First-principles data

Compound	Symmetry	Case	Functional	Remark	Result
bare α-Al2O3(0001)	-	F atom (bonded to S, and to Al of the surface) of intact adsorbed SF6, coverage 0.73 per nm²	r2SCAN+rVV10	-	bond length F-S 1.67 Å; bond length F-Al (to the surface) 2.03 Å; height above the adsorbate-free surface's top heavy atom 2.2 Å
the gas-phase reaction Si(CH3)3(OCH3) + Si(OCH3)(OSiH3)3 → Si(CH3)3(OSi(OSiH3)3) + CH3OCH3	-	second reactant: a molecular model of a methoxy group; surface modeled: silica	PBE0-D3(BJ)//ωB97X-D3(BJ)	not checked against measurements	activation enthalpy at 298 K (from separated reactants, singlet path) 300.6 kJ/mol
gaseous HCS⁺	-	singlet, cation of: thioformyl radical	ωB97X-D3(BJ)	-	C-S distance 1.464 Å; C-H distance 1.085 Å; H-C-S angle 180 degrees
gas-phase ion-pair formation e⁻ + Hdmamp → (CH3)2NCHC(CH3)2OH⁺ + H⁻ + e⁻	-	parent molecule: 1-dimethylamino-2-methyl-2-propanol	r2SCAN-D4//ωB97X-D3(BJ)	not checked against measurements	thermochemical threshold energy at 0 K 8.30 eV
Ni3N	P6322	r2SCAN structure	PBEsol	-	product ρλ of resistivity and mean free path (constant mean free path, along a) 19.7 ×10⁻¹⁶ Ω m²; product ρλ of resistivity and mean free path (constant mean free path, along c) 9.51 ×10⁻¹⁶ Ω m²; product ρλ of resistivity and mean free path (constant mean free path, from the conductivity's mean over directions) 14.5 ×10⁻¹⁶ Ω m²
Si(100)-(2×1), with one Cl on each dimer atom	-	etch step (*Si)GeCl3 → *SiCl + GeCl2(g) (GeCl2 leaving; once the site has reacted with 2 Cl2; Ge in place of the reacting Si atom), 1.18 nm² cell	RPBE//r2SCAN+rVV10	r2SCAN+rVV10 missed its lab check on barriers; includes the strain of a crowded layer	activation barrier (from an intermediate) 0.39 eV; reverse barrier (from the adsorbed products) 1.53 eV; overall barrier (largest rise from any state to a later one, desorption included) 0.39 eV
slab model of the orthorhombic Pca21 ZrO2 (101) surface (free-standing, 8 cation layers)	-	c as the polar axis, O exchanged for F on the negative surface and F⁻ adsorbed on the positive surface, 3 of each per 1×2 cell of area 74 Å²	r2SCAN+rVV10	not checked against measurements	mean bond length of F bound to 1 cation (at the polarization's positive face) 1.92 Å; mean Bader charge of F bound to 1 cation (at the polarization's positive face) -0.71 e; mean bond length of F bound to 2 cations (at the polarization's positive face) 2.23 Å; mean Bader charge of F bound to 2 cations (at the polarization's positive face) -0.78 e; mean bond length of O bound to 2 cations (at the polarization's positive face) 2.01 Å; mean Bader charge of O bound to 2 cations (at the polarization's positive face) -1.26 e
O dangling bond (backed by one Si) near the interface of SiO2 on Si0.75Ge0.25(001) strained to Si	-	5.3 Å into the amorphous SiO2 from interface 1, total charge 0, reaction: O-H + H′2 → O-H′ + HH′	HISS	one path at one site in one model; the reactants have a lower arrangement; the products have a lower arrangement; the same calculation in HSE06 missed its lab check	reaction energy (final less initial state) -0.08 eV
Ge–H bond scission by OH⁻(aq) in the GeH(GeH3)2-H cluster model of germanium	-	no further explicit waters, etchant at 1 mol/L, direct path with no adduct	ωB97M-V/SMD//B3LYP-D4	this method missed its lab check; with so few waters the separated reactants lie too high, so the etchant seems too reactive	electronic energy of the reactant complex relative to the separated reactants -7.6 kJ/mol; electronic energy of the intermediate relative to the separated reactants (with the bond broken and a new group on the center) 48.0 kJ/mol; electronic energy of the second transition state relative to the separated reactants (H transfer) 56.9 kJ/mol; electronic energy of the product complex relative to the separated reactants 2.2 kJ/mol
pair of neutral Sc and Cs atoms in vacuum	-	best candidate found for the electronic ground state	scalar-relativistic r2SCAN	-	highest occupied orbital energy (2 Å apart) -2.80 eV; highest occupied orbital energy (2.2 Å apart) -2.96 eV; highest occupied orbital energy (2.4 Å apart) -2.91 eV; highest occupied orbital energy (2.6 Å apart) -2.88 eV; highest occupied orbital energy (2.8 Å apart) -2.84 eV; highest occupied orbital energy (3 Å apart) -2.63 eV
Σ3 (112)[1-10] symmetric tilt grain boundary in bcc Ta	-	-	RPBE	not checked against measurements	work of separation 4.84 J/m²
beta-Si3N4	No. 176	H in an interstitial position (H_i), total magnetic moment 0 μB for q = +1 and 1 μB for q = 0, metastable configuration at q = +1	HSE06	a lower electronic state was found; one charge is never the lowest (negative U); one vibration describes it poorly; from an extrapolated curve; such values missed their lab check	Huang Rhys factor (charge 0, from the geometry of charge +1) 41
perovskite KNbO3	-	(001) film at -2% biaxial strain, space group P4mm, pseudocubic axes a ≤ b	PBEsol	the same calculation in r2SCAN+rVV10 missed its lab check; the cell is polar, so this may be a frozen ferroelectric's response; r2SCAN+rVV10 missed a lab check of how strain shifts anatase's soft mode	soft-mode frequency along a 81 cm-1; soft-mode frequency along b 80 cm-1; soft-mode frequency along c 179 cm-1; soft-mode share of the ionic permittivity along a 0.97; soft-mode share of the ionic permittivity along b 0.97; soft-mode share of the ionic permittivity along c 0.14
amorphous HfO2 with 6.7×10¹⁴ OH/cm²	-	dicarbonyl(cyclopentadienyl)(ethyl)ruthenium adsorbed, 1.19 nm² slab cell, gas phase at 10 Pa	transition-state theory on rev-vdW-DF2//r2SCAN+rVV10	not checked against measurements; one patch of a glass that a learned potential made	log10 of the equilibrium fractional coverage by the intact molecule, ignoring reactions (250 °C) -6.9
a-InGaZnO (In:Ga:Zn = 2:1:1)	-	O atom (bonded to 1 In, 1 Ga and 2 Zn; 3.61 Å from the defect) at interstitial H (charge +1; as a hydroxyl; nearest metals Zn at 2.3 Å, Zn at 2.3 Å, In at 2.6 Å, Ga at 2.8 Å and In at 3.0 Å)	HSE06 on r2SCAN geometries	such values missed their lab check; a learned potential made the glass	quadrupole coupling C_Q of ¹⁷O -1.57 MHz
rhombohedral ZnInGaO4	No. 160	Pb atom occupying a Zn lattice site (Pb_Zn), each chemical potential set to the energy per atom of the pure element	r2SCAN with HSE06 band edges	not checked against measurements	formation energy with Fermi level in mid gap 1.24 eV; most stable charge with Fermi level in mid gap 2 e